Computed values

| Compound | Case | Method | Remark | Result |
|---|---|---|---|---|
| amorphous InGaZnO4 with 6.9 OH per nm² | surface O atom (bonded to Zn and Ga, and to Al of the adsorbate; 1.0 Å below the adsorbate-free surface's top heavy atom) beside the adsorbed product of the step O-H* + O-AlMe(OiPr)* → (O)2Al(OiPr)* + CH4 (earlier: AlMe2(OiPr) monomer binds at O-H and loses Me as CH4), coverage 0.86 per nm² | PBEsol ΔSCF on r2SCAN+rVV10 geometries | its lab check passed, but had no case like this; one small patch, and a learned potential made the glass; the surface is metastable, as it has a lower form; the product may have lower forms | O 1s BE (vs. E_vac of the adsorbate-free surface, one-point calibration to experiment) 535.43 eV; ΔBE(O 1s) vs. the substrate peak 0.78 eV |
| bare molybdenum (110) substrate | band of the antisymmetric deformation of CH3 bonded to three Mo (mixed with the umbrella of CH3 bonded to three Mo; the lower in wavenumber of 2 such; one mode per cell) at the reacting site after the step OMe* → O* + CH3* (earlier: OMe is adsorbed alone), 1.1 nm² surface cell | r2SCAN+rVV10 | not checked against measurements; the product may have lower forms | infrared intensity per cell for polarization perpendicular to the surface 5.6 km/mol |